Computed values

Crystal  Functional  Shortest distance across [Å]  Interface dipole [eV]
Co2Al9(011) on top of CaCrO4(110)  r2SCAN+rVV10  1.74  -1.07
HfN(100) on top of InGaN2(010) [wurtzite (10-10)]  r2SCAN+rVV10  2.07  -1.83
RuAl(100) on top of Sc2Se3(111)  r2SCAN+rVV10  2.40  -0.77
Nb2Se3(10-1) on top of Si2CN4(100)  r2SCAN+rVV10  2.24  -0.74
Pd(110) on top of AgInTe2(110)  r2SCAN+rVV10  2.52  0.23
monoclinic MoTe2(001) on top of In2Si2O7(010)  r2SCAN+rVV10  2.79  -0.86
Pmmn RuB2(100) on Pm-3m CsBr(110)  r2SCAN+rVV10  2.90  2.00
P-3m1 Zr5Te6(11-20) on P21/m ZrS3(001)  r2SCAN+rVV10  2.43  -1.09
Zr(0001) on top of trigonal La2O3(0001)  r2SCAN+rVV10  2.15  2.24
Fe4N(110) on top of BiFeO3(11-20)  r2SCAN+rVV10  1.83  -0.80
I4/m Nb5Te4(100) on C2/c LuNbO4(010)  r2SCAN+rVV10  2.68  -0.21
I4/mmm ZrH2(101) on Cmc21 Y3GaO6(110)  r2SCAN+rVV10  2.22  1.49